Relaxed structures from a DFT study of an O vacancy near the interface of Al2O3 on In0.5Ga0.5As(110)

They can include metastable forms and reference structures, such as a clean host or a free molecule. Learned potentials proposed many of the starting structures, and made any amorphous part.

A periodic cell (Al60As54Ga30H4In24O89, charge +1, net moment 1 μB), relaxed in r2SCAN:
261
Lattice="11.849 0 0 0 12.4576 0 0.4713 -0.3127 30.4117" pbc="T T T"
As 1.647 4.142 0.099
As 1.607 8.246 0.18
As 7.352 8.298 0.167
As 1.608 12.44 0.315
As 7.82 4.188 0.427
Ga 3.08 6.208 0.471
Ga 9.065 1.948 0.645
Ga 8.904 6.495 0.629
Ga 8.92 10.077 0.725
Ga 2.738 2.102 0.842
Ga 2.711 10.306 0.829
As 7.718 12.322 0.798
H 8.517 12.336 2.085
In 0.202 4.135 2.315
In 0.258 8.224 2.433
In 6.046 8.207 2.448
In 6.102 4.16 2.48
As 10.423 6.205 2.543
In 0.143 12.356 2.5
As 10.47 2.036 2.639
As 4.433 2.115 2.608
As 4.418 6.158 2.568
As 4.387 10.248 2.618
As 10.424 10.241 2.648
In 5.82 12.394 2.684
As 1.667 4.089 4.551
As 7.641 4.074 4.613
Ga 3.105 6.121 4.645
Ga 9.014 6.155 4.619
As 1.725 8.19 4.614
As 7.608 8.207 4.58
As 1.709 12.369 4.628
Ga 3.039 2.027 4.679
Ga 8.98 1.989 4.657
Ga 3.05 10.279 4.703
Ga 8.966 10.28 4.655
As 7.579 12.37 4.665
In 11.935 4.039 6.649
As 4.412 1.977 6.749
As 10.34 1.956 6.739
In 6.041 4.036 6.705
As 4.43 6.098 6.726
As 10.34 6.114 6.712
In 6.027 8.175 6.681
In 11.935 8.188 6.654
As 4.437 10.262 6.748
As 10.341 10.272 6.708
In 11.945 12.346 6.693
In 6.013 12.358 6.766
As 1.673 8.165 8.748
Ga 8.986 1.935 8.829
Ga 3.023 1.952 8.806
As 1.649 4.015 8.774
As 7.623 4.004 8.809
Ga 3.033 6.083 8.763
Ga 8.981 6.087 8.792
As 7.622 8.162 8.775
Ga 3.043 10.238 8.792
Ga 8.978 10.246 8.768
As 1.678 12.319 8.791
As 7.617 12.324 8.84
As 4.425 6.045 10.807
In 6.014 8.123 10.845
In 11.929 8.141 10.825
As 4.432 10.206 10.848
As 10.323 10.225 10.839
As 4.385 1.917 10.891
As 10.322 1.905 10.947
In 6.01 3.965 10.879
In 11.929 3.979 10.886
As 10.329 6.057 10.886
In 5.984 12.314 10.891
In 11.942 12.295 10.878
Ga 8.869 10.228 12.835
Ga 3.095 6.026 12.864
Ga 8.924 6.014 12.935
As 1.723 8.099 12.87
Ga 3.105 10.169 12.919
As 1.743 12.244 12.941
Ga 3.068 1.897 12.994
Ga 8.924 1.884 13.022
As 1.707 3.966 12.962
As 7.548 3.956 13.021
As 7.578 8.103 12.954
As 7.513 12.296 13.028
In 11.824 8.079 14.804
As 10.277 10.156 14.804
In 11.896 12.192 14.914
As 4.369 6.029 14.982
As 10.318 5.96 14.975
As 4.425 10.135 15.037
As 10.438 1.861 15.056
In 12.013 3.964 15.079
In 6.018 8.059 15.067
As 4.403 1.903 15.15
In 6.006 3.952 15.167
In 6.007 12.258 15.232
Ga 2.58 6.322 16.661
Ga 2.714 9.915 16.796
Ga 8.992 10.047 16.878
Ga 2.803 1.957 17.038
As 1.656 12.211 16.996
As 7.936 3.701 17.074
Ga 9.032 5.914 17.084
As 1.054 8.149 17.093
As 7.916 12.272 17.103
As 7.588 7.948 17.212
As 1.505 4.162 17.333
Ga 9.713 1.778 17.438
H 3.476 9.5 18.217
O 3.57 6.685 18.254
O 10.382 10.025 18.277
H 7.195 3.803 18.391
O 10.885 2.886 18.516
O 3.424 1.488 18.915
O 9.987 5.566 18.898
O 10.465 0.557 18.993
O 5.001 4.145 19.123
Al 11.396 4.513 19.178
Al 11.028 11.402 19.176
Al 2.146 0.169 19.334
Al 3.841 5.403 19.406
Al 3.877 8.03 19.38
Al 7.086 8.514 19.638
O 5.286 9.136 19.567
Al 9.791 9.166 19.735
O 8.095 9.956 19.653
O 0.81 11.237 19.793
O 8.814 7.734 19.896
Al 11.205 1.881 20.008
Al 4.037 2.769 19.982
O 6.312 11.685 19.997
O 2.812 4.184 20.225
O 3.257 11.296 20.208
O 1.135 1.406 20.288
Al 9.019 6.098 20.291
O 2.297 8.4 20.311
O 5.956 2.373 20.424
Al 6.264 4.095 20.382
O 0.695 5.729 20.41
O 4.572 6.677 20.422
Al 4.939 10.687 20.358
O 7.367 5.463 20.524
Al 1.927 10.135 20.546
O 11.322 8.607 20.671
Al 6.339 0.752 20.786
O 10.962 3.648 20.793
O 10.109 10.812 20.753
Al 8.159 11.258 20.772
Al 0.808 7.439 20.89
O 8.081 0.595 21.091
O 6.76 8.019 21.405
Al 1.696 4.672 21.507
Al 5.923 6.429 21.565
O 10.69 1.214 21.682
O 3.569 2.211 21.666
Al 1.885 1.841 21.817
O 5.431 4.608 21.875
O 9.838 5.991 21.918
Al 11.217 9.994 21.983
O 5.24 0.449 22.068
O 5.031 10.243 22.111
Al 9.035 1.467 22.236
O 1.231 10.008 22.168
Al 10.228 4.26 22.283
O 7.793 10.555 22.393
O 1.173 3.26 22.534
O 8.762 3.198 22.614
Al 6.506 9.307 22.57
O 2.661 5.511 22.71
O 0.591 7.116 22.712
O 1.44 0.55 22.974
Al 4.828 2.023 23.001
Al 11.492 0.464 23.07
O 5.202 6.687 23.144
Al 10.656 7.183 23.069
O 10.451 8.914 23.2
Al 4.773 11.653 23.25
Al 4.366 5.101 23.342
O 11.056 11.284 23.298
O 8.959 0.491 23.708
O 11.179 4.454 23.744
Al 1.992 9.722 23.738
O 2.926 8.247 23.841
O 6.459 2.011 23.87
Al 2.01 6.686 23.911
O 4.288 3.478 24.039
Al 7.974 11.446 23.966
Al 7.586 3.356 24.102
O 4.106 0.785 24.159
O 6.192 8.786 24.2
O 3.239 10.946 24.15
O 6.273 11.737 24.188
Al 0.494 3.052 24.324
O 11.197 1.621 24.363
Al 4.567 7.72 24.412
Al 2.367 0.63 24.504
O 6.895 4.808 24.634
Al 10.731 10.088 24.61
O 10.171 6.726 24.728
O 3.645 6.087 24.911
O 0.716 9.742 24.922
O 2.083 2.304 24.965
O 8.883 10.332 24.96
Al 9.514 1.334 25.225
Al 5.995 0.702 25.293
O 8.82 2.975 25.328
Al 11.319 5.403 25.285
O 0.967 6.472 25.391
Al 3.706 2.88 25.593
O 12.112 3.901 25.893
Al 6.614 8.548 25.92
O 7.728 0.52 25.955
Al 3.354 11.101 25.99
O 2.074 -0.134 26.054
O 7.591 7.051 26.103
O 4.867 8.234 26.137
O 5.023 1.876 26.339
Al 6.862 5.38 26.269
Al 9.358 6.988 26.318
O 4.962 11.563 26.312
O 10.792 10.393 26.375
Al 3.8 5.684 26.651
O 2.993 4.07 26.754
O 2.55 9.781 26.828
Al 0.675 10.034 26.778
Al 9.008 10.161 26.794
O 10.088 1.477 26.873
O 7.162 9.885 26.931
Al 8.971 3.103 27.125
O 5.393 5.493 27.08
Al 1.204 6.92 27.148
Al 1.333 3.764 27.331
O 9.476 8.447 27.318
O 2.924 7.039 27.438
O 7.755 4.387 27.46
Al 3.771 8.636 27.517
O 12.181 8.379 27.599
Al 7.936 0.406 27.726
Al 5.787 10.805 27.697
Al 1.764 0.401 27.834
O 0.94 2.049 27.825
O 0.703 5.386 27.924
O 0.505 11.541 27.964
O 9.094 11.537 27.984
Al 4.972 1.29 28.093
Al 10.762 5.376 28.15
Al 11.076 1.962 28.23
O 10.393 3.635 28.207
O 6.298 -0.047 28.305
O 3.399 0.64 28.264
O 8.038 2.063 28.254
O 4.759 9.661 28.483
Al 10.698 8.341 28.645
Al 6.96 3.401 28.847
Al 10.736 11.566 28.803
O 5.436 2.66 29.02
O 10.497 6.674 29.321
O 10.69 0.812 29.497
O 10.601 9.898 29.514
H 4.625 5.918 29.738

A periodic cell (Al60As54Ga30H4In24O89, charge +2), relaxed in r2SCAN:
261
Lattice="11.849 0 0 0 12.4576 0 0.4713 -0.3127 30.4117" pbc="T T T"
As 1.659 4.165 0.09
As 1.621 8.259 0.179
As 7.344 8.296 0.164
As 1.623 0.009 0.3
As 7.809 4.177 0.41
Ga 3.095 6.218 0.467
Ga 9.062 1.934 0.625
Ga 8.895 6.481 0.608
Ga 8.92 10.062 0.719
Ga 2.766 2.129 0.815
Ga 2.727 10.328 0.79
As 7.721 12.315 0.796
H 8.53 12.335 2.077
In 0.214 4.163 2.297
In 0.267 8.246 2.418
In 6.057 8.236 2.444
In 6.116 4.19 2.467
As 10.425 6.233 2.528
In 0.161 12.383 2.478
As 10.481 2.064 2.614
As 4.446 2.15 2.6
As 4.425 6.194 2.57
As 4.398 10.285 2.592
As 10.434 10.272 2.638
In 5.835 12.427 2.673
As 1.679 4.139 4.537
As 1.722 -0.038 4.61
Ga 9.002 2.035 4.632
As 7.656 4.128 4.6
Ga 3.117 6.164 4.642
Ga 9.037 6.199 4.606
As 1.733 8.24 4.606
As 7.628 8.26 4.571
Ga 8.992 10.328 4.65
As 7.598 -0.035 4.652
Ga 3.057 2.072 4.665
Ga 3.067 10.321 4.67
In 0.115 4.107 6.641
In 0.126 -0.042 6.682
As 10.362 2.033 6.714
As 4.435 2.05 6.735
In 6.066 4.105 6.692
As 4.451 6.176 6.719
As 10.361 6.189 6.705
In 6.06 8.242 6.672
In 0.115 8.255 6.659
As 4.462 10.335 6.708
As 10.364 10.347 6.706
In 6.04 -0.032 6.753
As 1.703 8.247 8.75
As 1.714 -0.055 8.77
As 7.648 -0.049 8.816
Ga 3.068 2.027 8.808
Ga 9.017 2.016 8.809
As 1.689 4.098 8.756
As 7.641 4.093 8.799
Ga 3.072 6.159 8.767
Ga 9.017 6.159 8.795
As 7.65 8.245 8.766
Ga 3.08 10.31 8.751
Ga 9.011 10.321 8.773
As 4.447 6.155 10.822
In 6.056 8.214 10.847
In 11.978 8.233 10.848
As 4.476 10.314 10.781
As 10.365 10.319 10.834
In 11.982 -0.07 10.863
In 6.033 -0.043 10.887
As 4.428 2.026 10.895
As 10.373 2.013 10.896
In 6.06 4.075 10.896
In 11.983 4.077 10.876
As 10.374 6.158 10.883
Ga 3.158 10.274 12.85
Ga 8.922 10.301 12.845
As 1.769 -0.113 12.917
Ga 3.119 6.122 12.892
As 1.754 8.221 12.897
As 7.616 8.194 12.95
As 7.605 -0.047 12.975
Ga 3.118 1.979 13.014
Ga 8.993 1.998 12.986
As 1.748 4.056 12.952
As 7.615 4.082 13.019
Ga 9.012 6.135 12.967
In 11.959 8.274 14.949
As 4.561 10.328 14.859
As 10.275 10.261 14.85
In 11.891 12.289 14.882
As 10.472 1.984 15.004
As 4.4 6.127 14.993
As 10.428 6.139 15.017
In 12.042 4.069 15.067
In 6.025 8.171 15.051
In 6.166 -0.052 15.223
As 4.452 1.992 15.152
In 6.045 4.046 15.155
Ga 2.636 6.43 16.706
Ga 3.026 10.297 16.745
As 1.631 -0.097 16.931
Ga 8.941 10.12 16.926
Ga 2.809 2.031 17.038
As 7.96 3.759 17.028
Ga 9.05 5.961 17.066
As 1.395 8.471 17.141
As 7.895 -0.112 17.216
As 7.574 7.988 17.192
As 1.515 4.257 17.326
Ga 9.701 1.736 17.399
H 4.014 10.415 17.969
H 7.187 3.913 18.321
O 3.591 6.639 18.345
O 10.339 9.978 18.291
O 10.89 2.837 18.488
O 3.405 1.45 18.902
O 9.988 5.542 18.891
O 10.461 0.509 18.998
O 4.999 4.065 19.151
Al 11.38 4.466 19.162
Al 10.977 11.35 19.205
Al 2.115 0.131 19.305
Al 3.816 5.287 19.425
Al 3.867 7.849 19.599
Al 7.043 8.441 19.637
O 5.173 9.028 19.579
Al 9.749 9.099 19.739
O 8.051 9.878 19.673
O 0.786 11.185 19.732
O 8.768 7.662 19.888
Al 11.188 1.83 19.998
Al 4.031 2.681 20.002
O 6.27 11.59 20.023
O 2.784 4.088 20.237
O 3.197 11.264 20.242
O 1.114 1.351 20.285
Al 9.005 6.031 20.292
Al 4.867 10.62 20.329
O 5.941 2.289 20.421
Al 6.255 4.007 20.419
O 0.694 5.679 20.423
O 2.287 8.355 20.356
O 7.356 5.384 20.548
O 4.537 6.505 20.539
Al 1.873 10.101 20.548
O 11.288 8.542 20.673
Al 6.308 0.668 20.788
O 10.934 3.598 20.775
O 10.073 10.745 20.763
Al 8.105 11.187 20.78
Al 0.776 7.381 20.921
O 8.049 0.519 21.096
O 6.707 7.946 21.402
Al 1.678 4.604 21.519
Al 5.948 6.319 21.627
O 10.665 1.163 21.683
O 3.548 2.142 21.682
Al 1.861 1.773 21.819
O 5.457 4.496 21.937
O 9.818 5.931 21.92
Al 11.168 9.93 21.998
O 5.218 0.391 22.081
O 4.985 10.178 22.098
Al 9.006 1.4 22.233
O 1.179 9.958 22.166
Al 10.204 4.193 22.279
O 7.758 10.481 22.401
O 1.144 3.193 22.537
O 8.735 3.135 22.61
Al 6.458 9.247 22.565
O 2.642 5.444 22.723
O 0.562 7.06 22.73
O 1.409 0.488 22.978
Al 4.806 1.962 23.017
Al 11.46 0.405 23.072
Al 10.624 7.119 23.081
O 5.202 6.602 23.186
O 10.414 8.849 23.213
Al 4.743 11.587 23.246
O 11.016 11.225 23.306
Al 4.345 5.027 23.37
O 8.926 0.428 23.709
O 11.154 4.394 23.74
Al 1.958 9.661 23.734
O 2.899 8.186 23.834
O 6.433 1.949 23.885
Al 1.987 6.622 23.922
Al 7.942 11.381 23.968
Al 7.558 3.297 24.102
O 4.255 3.41 24.063
O 3.207 10.884 24.148
O 4.08 0.722 24.174
O 6.15 8.732 24.2
O 6.24 11.67 24.194
Al 0.465 2.987 24.326
O 11.165 1.56 24.368
Al 4.538 7.66 24.422
Al 2.338 0.57 24.506
O 6.874 4.75 24.641
Al 10.7 10.032 24.622
O 10.136 6.659 24.736
O 3.607 6.032 24.925
O 0.686 9.683 24.925
O 2.05 2.241 24.979
O 8.854 10.272 24.97
Al 9.481 1.273 25.225
Al 5.964 0.64 25.295
O 8.793 2.916 25.329
Al 11.29 5.342 25.282
O 0.935 6.414 25.395
Al 3.675 2.811 25.611
O 12.078 3.843 25.894
Al 6.584 8.497 25.92
O 7.699 0.461 25.961
Al 3.326 11.04 25.987
O 2.045 -0.196 26.056
O 7.558 6.999 26.107
O 4.838 8.178 26.147
Al 6.831 5.326 26.271
Al 9.324 6.933 26.324
O 4.931 11.503 26.322
O 5.004 1.82 26.353
O 10.766 10.345 26.387
Al 3.771 5.627 26.663
O 2.965 4.012 26.765
O 2.524 9.724 26.831
Al 0.652 9.984 26.78
Al 8.976 10.109 26.8
O 10.057 1.42 26.876
O 7.13 9.829 26.94
Al 8.939 3.046 27.125
O 5.363 5.43 27.09
Al 1.175 6.866 27.148
Al 1.302 3.715 27.325
O 9.447 8.395 27.321
O 7.724 4.331 27.462
O 2.894 6.982 27.451
Al 3.742 8.581 27.527
O 12.157 8.327 27.604
Al 7.905 0.352 27.73
Al 5.755 10.749 27.706
Al 1.74 0.355 27.828
O 0.917 2.006 27.834
O 0.668 5.334 27.925
O 0.486 11.494 27.973
O 9.064 11.485 27.992
Al 4.952 1.235 28.1
Al 10.727 5.327 28.147
Al 11.051 1.914 28.222
O 10.361 3.584 28.208
O 6.27 -0.104 28.316
O 3.373 0.599 28.261
O 8.006 2.01 28.262
O 4.724 9.61 28.501
Al 10.672 8.298 28.64
Al 6.927 3.352 28.845
Al 10.711 11.523 28.791
O 5.409 2.599 29.049
O 10.477 6.631 29.327
O 10.671 0.771 29.497
O 10.586 9.856 29.514
H 4.652 5.942 29.748

A periodic cell (Al60As54Ga30H4In24O89, charge +2), relaxed in r2SCAN:
261
Lattice="11.849 0 0 0 12.4576 0 0.4713 -0.3127 30.4117" pbc="T T T"
As 7.343 8.254 0.112
As 1.481 8.332 0.211
As 1.227 4.33 0.309
As 1.433 12.421 0.326
As 7.805 4.163 0.44
Ga 2.892 6.299 0.491
Ga 9.044 1.909 0.601
Ga 8.881 6.461 0.643
Ga 8.914 10.037 0.656
Ga 2.428 2.146 0.768
As 7.69 12.296 0.772
Ga 2.649 10.355 0.862
H 8.455 12.295 2.078
In 6.018 4.186 2.426
In 5.995 8.218 2.385
As 4.249 2.198 2.483
As 4.316 6.19 2.54
In 0.183 8.251 2.486
In 0.042 12.354 2.55
In 5.711 0.03 2.573
In 11.848 4.164 2.608
As 10.305 6.271 2.645
As 4.348 10.285 2.61
As 10.359 2.016 2.676
As 10.327 10.246 2.655
As 7.444 -0.041 4.617
Ga 2.978 2.047 4.646
As 7.53 4.106 4.599
As 1.671 8.229 4.641
As 7.487 8.249 4.58
Ga 8.85 10.32 4.637
As 1.652 12.39 4.633
Ga 8.862 2.007 4.662
As 1.628 4.126 4.658
Ga 3.056 6.169 4.657
Ga 8.885 6.202 4.668
Ga 3.008 10.307 4.702
As 4.349 2.006 6.725
As 10.262 1.988 6.729
In 5.975 4.062 6.711
In 11.856 4.072 6.714
As 4.374 6.135 6.739
As 10.262 6.154 6.728
In 5.958 8.215 6.704
In 11.861 8.229 6.665
As 10.254 10.315 6.686
In 11.879 12.376 6.693
In 5.949 -0.068 6.759
As 4.373 10.302 6.759
As 1.614 8.195 8.75
Ga 2.974 1.972 8.795
Ga 8.937 1.96 8.833
As 1.604 4.042 8.8
As 7.569 4.036 8.807
Ga 2.981 6.109 8.776
Ga 8.934 6.112 8.814
As 7.573 8.194 8.78
Ga 2.987 10.26 8.8
Ga 8.932 10.272 8.773
As 1.622 12.346 8.784
As 7.569 12.352 8.82
As 4.381 6.085 10.817
In 11.901 8.16 10.846
As 4.395 10.238 10.84
As 10.296 10.249 10.832
As 4.35 1.946 10.872
As 10.297 1.928 10.931
In 5.976 3.992 10.89
In 11.901 4 10.916
As 10.3 6.081 10.892
In 5.984 8.151 10.862
In 5.953 12.34 10.889
In 11.915 12.314 10.89
Ga 8.859 10.224 12.844
Ga 3.074 6.032 12.892
Ga 8.911 6.02 12.944
As 1.699 8.128 12.882
Ga 3.101 10.182 12.934
As 1.731 12.261 12.932
Ga 3.067 1.903 12.999
Ga 8.918 1.891 13.016
As 1.695 3.971 12.969
As 7.533 3.968 13.014
As 7.561 8.111 12.955
As 7.512 12.306 12.995
In 11.812 8.099 14.839
As 10.257 10.194 14.819
In 11.908 12.194 14.933
As 10.446 1.863 15.032
As 4.375 6.039 14.983
As 10.318 5.978 14.97
As 4.449 10.161 15.023
As 4.424 1.905 15.132
In 12.005 3.972 15.094
In 6.021 8.07 15.083
In 6.019 3.958 15.18
In 6.058 12.274 15.246
Ga 2.594 6.304 16.676
Ga 2.752 9.918 16.794
Ga 8.987 10.045 16.926
Ga 2.83 1.948 17.033
As 7.964 3.687 17.049
As 1.688 12.208 16.977
Ga 9.052 5.9 17.092
As 1.089 8.157 17.095
As 7.947 12.272 17.104
As 7.601 7.938 17.207
As 1.521 4.146 17.323
Ga 9.744 1.736 17.447
H 3.539 9.506 18.183
O 3.595 6.664 18.255
O 10.412 10.012 18.269
H 7.207 3.783 18.353
O 10.912 2.861 18.504
O 3.454 1.477 18.885
O 10.021 5.548 18.866
O 10.503 0.535 18.979
O 5.05 4.123 19.11
Al 11.423 4.491 19.18
Al 11.069 11.383 19.178
Al 2.184 0.153 19.329
Al 3.895 5.381 19.406
Al 3.929 8.006 19.385
Al 7.13 8.506 19.641
O 5.326 9.124 19.558
Al 9.842 9.145 19.739
O 8.148 9.941 19.667
O 0.863 11.216 19.765
O 8.857 7.714 19.85
Al 11.233 1.861 20.012
Al 4.082 2.744 19.968
O 6.364 11.671 19.984
O 2.859 4.162 20.209
O 3.306 11.285 20.192
O 1.168 1.384 20.275
Al 9.059 6.082 20.27
O 2.348 8.385 20.288
O 6.001 2.348 20.404
Al 6.31 4.071 20.379
O 0.738 5.701 20.383
O 4.633 6.658 20.406
Al 4.991 10.678 20.358
O 7.412 5.442 20.496
Al 1.978 10.119 20.535
O 11.38 8.597 20.642
O 10.168 10.801 20.749
Al 6.399 0.732 20.781
O 10.975 3.625 20.78
Al 8.22 11.243 20.79
Al 0.855 7.416 20.868
O 8.136 0.579 21.098
O 6.817 8.001 21.394
Al 1.747 4.655 21.496
O 3.615 2.163 21.638
Al 5.979 6.408 21.556
O 10.725 1.19 21.68
Al 1.927 1.813 21.806
O 5.485 4.59 21.863
O 9.883 5.98 21.877
Al 11.279 9.987 21.98
O 5.315 0.424 22.072
O 5.096 10.229 22.105
O 1.29 9.996 22.155
Al 9.075 1.453 22.261
Al 10.244 4.252 22.275
O 7.854 10.536 22.404
O 1.214 3.24 22.508
O 8.788 3.184 22.627
Al 6.565 9.286 22.57
O 2.721 5.479 22.701
O 0.648 7.094 22.675
O 1.475 0.534 22.971
Al 4.881 1.985 22.985
Al 10.711 7.169 23.041
Al 11.522 0.44 23.075
O 5.255 6.67 23.125
O 10.507 8.904 23.158
Al 4.434 5.077 23.348
O 11.11 11.257 23.313
Al 4.836 11.629 23.26
O 9.017 0.472 23.728
O 11.199 4.447 23.72
Al 2.05 9.68 23.726
O 2.966 8.195 23.839
O 6.514 1.982 23.889
Al 2.039 6.636 23.899
O 4.338 3.434 23.998
Al 8.045 11.415 23.989
O 4.131 0.763 24.136
Al 7.632 3.342 24.145
O 3.312 10.89 24.139
O 6.243 8.766 24.193
O 6.338 11.721 24.206
Al 0.507 3.054 24.274
O 11.237 1.61 24.35
Al 4.617 7.686 24.403
Al 2.399 0.627 24.5
Al 10.779 10.027 24.611
O 6.868 4.76 24.674
O 10.197 6.772 24.665
O 3.726 6.04 24.907
O 0.774 9.703 24.912
O 2.118 2.298 24.978
O 8.942 10.289 24.984
Al 6.104 0.695 25.294
Al 9.567 1.343 25.256
Al 11.232 5.362 25.333
O 8.874 2.978 25.366
O 0.997 6.377 25.36
Al 3.794 2.823 25.55
O 12.104 3.842 25.85
Al 6.676 8.506 25.908
O 2.17 -0.152 26.049
O 7.823 0.511 25.968
Al 3.42 11.051 25.964
O 7.641 7.021 26.094
O 4.924 8.205 26.121
O 5.076 1.811 26.338
Al 6.919 5.364 26.305
Al 9.426 6.876 26.316
O 5.016 11.513 26.333
O 10.849 10.257 26.397
O 3.104 4.008 26.712
Al 3.877 5.647 26.653
O 2.606 9.745 26.816
Al 0.736 9.933 26.773
Al 9.075 10.056 26.829
O 10.219 1.532 26.88
O 7.226 9.824 26.95
Al 1.42 3.647 27.126
O 5.458 5.491 27.147
Al 1.241 6.811 27.091
Al 9.156 3.199 27.177
O 2.966 7.005 27.408
O 9.529 8.319 27.395
O 7.824 4.372 27.493
Al 3.825 8.592 27.49
O 12.265 8.278 27.612
Al 8.027 0.391 27.736
Al 5.851 10.752 27.703
Al 1.847 0.34 27.804
O 1.055 2.004 27.838
O 0.943 5.241 27.917
O 0.575 11.482 27.938
O 9.176 11.495 27.969
Al 5.03 1.224 28.096
O 6.383 -0.088 28.301
O 3.455 0.583 28.348
Al 11.188 1.891 28.279
O 8.18 2.057 28.262
O 10.586 3.575 28.429
O 4.806 9.608 28.484
Al 10.796 8.19 28.665
Al 7.03 3.353 28.803
Al 10.811 11.481 28.789
O 5.513 2.605 28.998
Al 11.496 4.979 29.081
O 10.749 0.725 29.519
O 10.732 6.53 29.491
O 10.647 9.802 29.511
H 4.364 5.792 29.721
